Computed values

According to non-SCC DFTB (tight binding), SiO2 (space group I41/amd) has an energy relative to the Pccn structure of 299.5 meV/atom.